First-principles data

When a Zn atom (bonded to 3 O at 1.88 to 1.93 Å) in amorphous Ga-Zn-O with Ga:Zn = 1:1 (non-defective cell, melt-quench realization 3) is calculated with LAK on r2SCAN geometries (remark: such values missed their lab check; a learned potential made the glass), the ⁶⁷Zn quadrupolar coupling constant C_Q is 53.8 MHz.
We ran LAK on r2SCAN geometries on a Zn atom (bonded to 3 O and 1 H; to 4 O without the defect; 1.65 Å from the defect) at an O vacancy holding one H (charge -1; as H on metal; the missing O was bonded to 1 Ga and 3 Zn; nearest metals Ga at 1.7 Å, Zn at 1.9 Å, Zn at 2.1 Å, Zn at 2.3 Å and Ga at 3.5 Å) in amorphous Ga-Zn oxide (Ga:Zn = 1:2) (remark: such values missed their lab check; a learned potential made the glass; metals trap two of the electrons, and in HSE06 such forms are almost never as stable as charge +1) and found that its ⁶⁷Zn quadrupolar coupling constant C_Q is 14.3 MHz.